First-principles data

Task: estimate the RPBE//rev-vdW-DF2 result for H adatom on Si/Ti-terminated Ti5Si3(0001) (remark: the same calculation in rev-vdW-DF2 missed its lab check; its magnetic state may differ from rev-vdW-DF2's; the program warned about an electronic state).
Answer: formation energy relative to H2(g) -1.17 eV

Task: estimate the r²SCAN+rVV10//rev-vdW-DF2 result for Al(CH3)2/Ni(111) (remark: the same calculation in rev-vdW-DF2 missed its lab check; some starts fell apart, so it may be short-lived).
Answer: ΔE_f (vs. Al(s), CH4(g), H2(g)) -0.11 eV

Task: estimate the DD-PBE0 result for interstitial Cl in a non-crystalline In-Ga-Zn mixed oxide (In:Ga:Zn = 2:1:1 by moles of metal) (at a site where it rests at charge -1 as a chloride ion, with Cl bonded to Zn at 2.34 Å, Zn at 2.37 Å, Ga at 2.69 Å, Fermi level at the conduction band minimum, against ½Cl2) (remark: a learned potential made the glass; not checked against measurements; one site in one model).
Answer: formation energy of the defect in the -1 charge state -0.80 eV

Q: What does r²SCAN+rVV10//rev-vdW-DF2 give for cyclo-C(CH2CH2)CH(O)CHCHCHCH_ads at the Ru(10-15) surface (remark: the same calculation in rev-vdW-DF2 missed its lab check)?
A: The formation energy relative to CH4(g), H2O(g) and H2(g) is 6.46 eV.

Q: What does RPBE//rev-vdW-DF2 give for MoCpN(CO)2 adsorbed on Mo(110) (remark: the same calculation in rev-vdW-DF2 missed its lab check)?
A: The formation energy E_f with respect to solid molybdenum and gaseous CH4, H2O, NH3 and H2 is 6.68 eV.

Q: What does HISS give for an O vacancy in amorphous InGaZnO4 (cooled at 270 K/ps) (mean over sites, Fermi level at the conduction band minimum, against ½O2) (remark: a learned potential made the glass; not checked against measurements; some of its traps are shallow in r2SCAN, and may ionise in a larger cell)?
A: The formation energy of the defect in the 0 charge state is 3.91 eV.

Task: estimate the r²SCAN+rVV10//rev-vdW-DF2 result for CH3CH(CH2)NCH* on Al/Co-terminated CoAl(110) (remark: the same calculation in rev-vdW-DF2 missed its lab check; the slab's lower magnetic state isn't used).
Answer: formation energy relative to CH4(g), NH3(g) and H2(g) 3.07 eV

Q: What does RPBE//rev-vdW-DF2 give for CH3NC(CH3)N/Cu(111) (remark: the same calculation in rev-vdW-DF2 missed its lab check)?
A: The formation energy relative to CH4(g), NH3(g) and H2(g) is 5.22 eV.

Task: estimate the HSE06 result for an interstitial N2 molecule in amorphous In-Ga-Zn oxide (In:Ga:Zn = 10:1:1) (at a site beside a void where it rests at charge 0 as an N2 molecule, with N bonded to no metal, and N bonded to no metal, Fermi level at the conduction band minimum, against N2 gas) (remark: a learned potential made the glass; not checked against measurements; without dispersion; one site in one model).
Answer: formation energy of the defect in the 0 charge state 1.50 eV

Task: estimate the RPBE//rev-vdW-DF2 result for HCO adsorbed on the Ir(111) surface precovered with 7.8 × 10^14 O atoms/cm² (1.03 nm² cell) (remark: the same calculation in rev-vdW-DF2 missed its lab check on clean surfaces).
Answer: formation energy relative to CH4(g), H2O(g) and H2(g) 2.71 eV and change in adsorption energy relative to the clean surface (positive = weaker binding) 0.92 eV

Q: What does HSE06 give for V_N near the SiO2/GaN interface on the polar faces of GaN (3.9 Å into the GaN from interface 1, the Ga face, (0001), of GaN against SiO2, at a site bonded to 4 Ga, Fermi level at the VBM of GaN, against N2 molecules) (remark: one site in one model; not converged with the cell's size; not checked against measurements)?
A: The formation energy, charge state +3 is 0.04 eV.

Q: What does optB88-vdW//rev-vdW-DF2 give for CH2CC* on Co/Si-terminated CoSi(100) (remark: the same calculation in rev-vdW-DF2 missed its lab check)?
A: The ΔE_form (ref. CH4(g) and H2(g)) is 4.38 eV.